VCsS2 in C2/c, no. 15, same cell size and shape as CsVSe2 by v2-sregTM → density of states N(E) averaged over approximately E_F ± 0.2 eV 0.789 states/eV per atom, spin polarization near the Fermi level -36.99 %, largest atomic spin magnetic moment 1.167 μ_B